Computed values

Task: estimate the DFT (r2SCAN) result for Sr$_2$ScIr$_4$Ge$_3$ (P$\bar{4}$m2).
Answer: closest Ir–Ge contact distance 2.49 angstrom, closest Sc–Ir contact distance 2.62 angstrom and closest Sr–Ge contact distance 3.24 angstrom